DFT results

formula, system, theory, remark, result
amorphous SiO2 surface with an OH density of 4.1 nm⁻², "NH3 adsorbed on a full inhibitor layer of (dimethylamino)trimethylsilane (bound by SiMe3(NMe2) + H* → SiC3H9* + C2H7N; 2.8 per nm²), 1.45 nm² surface unit cell, gas-phase pressure of 10 Pa", transition-state theory on r²SCAN+rVV10, this method missed its lab check on layers' densities and losses; one patch of a glass that a learned potential made; the slab has a lower form, "base-10 logarithm of the equilibrium fractional coverage of the intact adsorbate at 250 °C, without reactions -7.8"
amorphous HfO2 surface with an OH density of 6.7 nm⁻², "bis(cyclopentadienyl)dimethylhafnium adsorbed on a full inhibitor layer of (dimethylamino)trimethylsilane (bound by SiMe3(NMe2) + H* → SiC3H9* + C2H7N; 2.5 per nm²), less one molecule per cell,, 1.19 nm² surface unit cell, gas-phase pressure of 10 Pa", transition-state theory on ωB97M-V//r²SCAN+rVV10, not checked against measurements; one patch of a glass that a learned potential made; with estimated vibrations, "base-10 logarithm of the equilibrium fractional coverage of the intact adsorbate at 250 °C, without reactions -2.8"
amorphous Al2O3 surface with an OH density of 7.2 nm⁻², "H2 adsorbed on a full inhibitor layer of (dimethylamino)trimethylsilane (bound by SiMe3(NMe2) + H* → SiC3H9* + C2H7N; 2.7 per nm²), 1.11 nm² surface unit cell, gas-phase pressure of 10 Pa", transition-state theory on ωB97M-V//r²SCAN+rVV10, r2SCAN+rVV10 missed its lab check on layers' densities and losses; one patch of a glass that a learned potential made; the slab has a lower form, "base-10 logarithm of the equilibrium fractional coverage of the intact adsorbate at 250 °C, without reactions -7.0"
bare Ru(0001), "bis(ethylcyclopentadienyl)ruthenium adsorbed on a full inhibitor layer of diethyl disulfide (bound by Et2S2 → 2 C2H5S*; 2.5 per nm²), 1.57 nm² cell, gas at 10 Pa", transition-state theory on rev-vdW-DF2//r²SCAN+rVV10, not checked against measurements; with estimated vibrations, "base-10 logarithm of the equilibrium fractional coverage of the intact adsorbate at 250 °C, without reactions -10.4"
clean tungsten (110) surface, "ZrCl4 adsorbed on a full inhibitor layer of aniline (bound by aniline → C6H6N* + ½ H2; 2.0 per nm²), 1.48 nm² surface unit cell, gas-phase pressure of 10 Pa", transition-state theory on optB88-vdW//r²SCAN+rVV10, not checked against measurements; the reference layer relaxed to a lower form; with estimated vibrations, "base-10 logarithm of the equilibrium fractional coverage of the intact adsorbate at 250 °C, without reactions 0.0"
bare (100) face of TiC, "MoCl5 adsorbed, 1.21 nm² surface unit cell, gas-phase pressure of 10 Pa", transition-state theory on r²SCAN+rVV10, not checked against measurements, "base-10 logarithm of the equilibrium fractional coverage of the intact adsorbate at 250 °C, without reactions 0.0"
"amorphous Si3N4 film surface with NH2 and NH site densities of 4.3 and 4.3 nm⁻², respectively", "HfI4 adsorbed on a full inhibitor layer of butanal (bound by butanal → C4H8O*; 0.9 per nm²), 1.16 nm² surface unit cell, gas-phase pressure of 10 Pa", transition-state theory on r²SCAN+rVV10, not checked against measurements; one patch of a glass that a learned potential made; the slab has a lower form; with estimated vibrations, "base-10 logarithm of the equilibrium fractional coverage of the intact adsorbate at 250 °C, without reactions 0.0"
AlN(0001) with 3/4 ML NH2 and 1/4 ML NH3 on the top-layer Al atoms, "MoOF4 adsorbed, 1.00 nm² surface unit cell, gas-phase pressure of 10 Pa", transition-state theory on ωB97M-V//r²SCAN+rVV10, not checked against measurements; includes a surface proton's move; the polar slab has an unscreened field, "base-10 logarithm of the equilibrium fractional coverage of the intact adsorbate at 250 °C, without reactions -5.9"
bare Co(0001), "MoCl5 adsorbed on a full inhibitor layer of acetic acid (bound by AcOH → C2H3O2* + ½ H2; 6.8 per nm²), less one molecule per cell,, 1.47 nm² cell, gas at 10 Pa", transition-state theory on rev-vdW-DF2//r²SCAN+rVV10, "not checked against measurements; it binds more strongly between the inhibitors; the adsorbed precursor is ionized, so this holds only at about one per cell; with estimated vibrations", "base-10 logarithm of the equilibrium fractional coverage of the intact adsorbate at 400 °C, without reactions -2.8"
hydroxylated monoclinic ZrO2(-111) facet bearing 4.5 bridging OH groups per square nanometer, "H2O adsorbed on a full inhibitor layer of acetylacetone (enol) (bound by Hacac + OH* → C5H7O2* + H2O; 3.0 per nm²), 1.33 nm² surface unit cell, gas-phase pressure of 10 Pa", transition-state theory on rev-vdW-DF2//r²SCAN+rVV10, r2SCAN+rVV10 missed its lab check on layers' densities and losses, "base-10 logarithm of the equilibrium fractional coverage of the intact adsorbate at 250 °C, without reactions -6.0"
a-WO3 surface (4.1 OH nm⁻²) representing the native oxide of tungsten, "dicarbonyl(cyclopentadienyl)(ethyl)ruthenium adsorbed, 1.46 nm² surface unit cell, gas-phase pressure of 10 Pa", transition-state theory on optB88-vdW//r²SCAN+rVV10, not checked against measurements; one patch of a glass that a learned potential made, "base-10 logarithm of the equilibrium fractional coverage of the intact adsorbate at 250 °C, without reactions -6.1"
clean copper (110) surface, "aniline adsorbed, 1.08 nm² surface unit cell, gas-phase pressure of 10 Pa", transition-state theory on optB88-vdW//r²SCAN+rVV10, not checked against measurements, "base-10 logarithm of the equilibrium fractional coverage of the intact adsorbate at 250 °C, without reactions -2.5"